DFT results

Crystal, Space group, Method, Remark, Result
intermetallic CaPd4In2Al, "R-3m, rhombohedral", DFT (r2SCAN), -, free-carrier plasma frequency 6.04 eV; √⟨v_F²⟩ 8.64 ×10⁵ m/s; ρ0 × λ 12.5 ×10⁻¹⁶ Ω m²; minimum plasma frequency 4.84 eV; maximum plasma frequency 6.56 eV; resistivity × MFP along the best axis 10.6 ×10⁻¹⁶ Ω m²
WO5Se, "Cc, monoclinic", r2SCAN shifted to the HSE06 gap, -, photon energy at which the direct absorption coefficient reaches 1 μm⁻¹ 3.71 eV; theoretical absorption threshold measured from the band-gap energy 0.03 eV; photon energy at which the direct absorption coefficient reaches 10 μm⁻¹ 4.58 eV; coefficient of direct absorption for 589 nm light 0.00 per μm; maximum theoretical PV efficiency for a 0.5-micrometer-thick absorber (direct absorption only) 0.5 %
C14H6Br2O2, P-1, r2SCAN+rVV10 shifted to the HSE06 gap, -, "n (λ = 589 nm, E nearly ⊥ bc) 1.72; principal refractive index at 589 nm (3° from b) 2.27; refractive index n for 589 nm light polarised at 20° to the c axis 2.63"
ScRh6As4 (scandium rhodium arsenide), "P-6m2, hexagonal", DFT (r2SCAN), "metallic, and in good metals electrons carry most of the heat", bulk-to-shear modulus ratio 3.46; vl 5.36 km/s; shear-wave speed cs 2.45 km/s; average speed of sound 2.76 km/s; θD 332 K; minimum phonon thermal conductivity 0.93 W/(m K)
Sr2PtSi3 (strontium platinum silicide), "P6/mmm, hexagonal", DFT (r2SCAN), -, imaginary part of the dielectric constant due to interband transitions at 0.5 eV 34; imaginary part of the dielectric constant due to interband transitions at 0.75 eV 42; imaginary part of the dielectric constant due to interband transitions at 1 eV 17; imaginary part of the dielectric constant due to interband transitions at 1.25 eV 9.3; imaginary part of the dielectric constant due to interband transitions at 1.5 eV 8.2; imaginary part of the dielectric constant due to interband transitions at 2 eV 7.6
intermetallic VCoPdPt, "I-4m2, tetragonal", DFT (r2SCAN), -, Vzz at the V nucleus -0.04 ×10²¹ V/m²; Vzz at the Co nucleus 4.25 ×10²¹ V/m²; quadrupole asymmetry parameter for cobalt 0.00; size of the Co NMR quadrupolar coupling CQ 43.2 MHz; highest NQR transition frequency for Co 9.25 MHz; Vzz at the Pd nucleus -6.91 ×10²¹ V/m²
intermetallic Ba12Pd6Sn, "Im-3, cubic", DFT (r2SCAN), -, K0 18 GPa
VNiSi, Pnma, DFT (r2SCAN), -, Vzz at the V nucleus -1.41 ×10²¹ V/m²; quadrupole asymmetry parameter for vanadium 0.70; size of the V NMR quadrupolar coupling CQ 1.77 MHz; highest NQR transition frequency for V 0.359 MHz; Vzz at the Ni nucleus 0.93 ×10²¹ V/m²; quadrupole asymmetry parameter for nickel 0.57
Lu3U2O10 (lutetium uranium oxide), "C2/m, monoclinic", r2SCAN+U, -, effective electron mass at 2° to the ab-plane normal 1.4 m₀; electron m* (∥ b) 2.4 m₀
Mg4Zn, I4/m, DFT (r2SCAN), -, ρλ figure of merit along the worst transport axis 11.2 ×10⁻¹⁶ Ω m²
MnInTiSe3 (manganese indium titanium selenide), "P2_1/m, monoclinic", DFT (r2SCAN), -, electron occupation of the 3d subshell per manganese atom 5.4; occupied Mn 3d band centre relative to the VBM -3.27 eV; electron occupation of the 5s subshell per indium atom 1.8; occupied In 5s band centre relative to the VBM -3.79 eV; electron occupation of the 5p subshell per indium atom 1.0; electron occupation of the 3d subshell per titanium atom 2.7
intermetallic Ta6NbAl, "Pm-3, cubic", DFT (r2SCAN), -, real part ε1 of the complex permittivity for 633 nm light -6.4; imaginary part of the dielectric constant at a wavelength of 633 nm 28